Calculated properties

Crystal & Case & Method & Remark & C_Q(¹⁷O) [MHz] \\
\hline
low-density amorphous InGaZnO4 (4.75 g/cm³) & O atom (bonded to 1 In, 1 Ga and 1 Zn; 3.08 Å from the defect) at an O vacancy (charge 0; the missing O was bonded to 2 In and 1 Zn; nearest metals In at 2.1 Å, In at 2.2 Å, Zn at 2.5 Å, Zn at 2.8 Å and Zn at 3.6 Å) & HSE06 on r2SCAN geometries & such values missed their lab check; a learned potential made the glass & 5.79 \\